r²SCAN+U predicts that BaCeI<sub>2</sub>Br<sub>2</sub> in No. 15 has a magnetic moment of 0.0 μB/atom. r2SCAN gives MgNi15Al4 in P4/mmm a magnetic moment of 0.2 μB/atom. r2SCAN gives CoNiGe in No. 194 a magnetic moment of 0.0 μB/atom. r2SCAN gives Mg<sub>2</sub>CoPd<sub>9</sub> in No. 123 a magnetic moment of 0.0 μB/atom. r2SCAN predicts that ZrTi in Pnma has a magnetic moment of 0.0 μB/atom. r²SCAN+rVV10 predicts that Na<sub>3</sub>CePa<sub>2</sub>Se<sub>6</sub> in No. 12 has a magnetic moment of 0.0 μB/atom. r2SCAN predicts that Ti<sub>12</sub>CoIn<sub>3</sub> in No. 123 has a magnetic moment of 1.0 μB/atom. r²SCAN+rVV10 predicts that Rb2Pu2VSe6 in C2/m has a magnetic moment of 1.0 μB/atom. r2SCAN predicts that YNi<sub>10</sub>Si<sub>2</sub> in No. 129 has a magnetic moment of 0.0 μB/atom. r2SCAN predicts that Zr<sub>2</sub>CrNi<sub>9</sub> in No. 123 has a magnetic moment of 0.2 μB/atom. r2SCAN gives Zr<sub>5</sub>Cr in No. 123 a magnetic moment of 0.0 μB/atom. r²SCAN+U predicts that Rb4CuSi2O7 in P-1 has a magnetic moment of 0.0 μB/atom.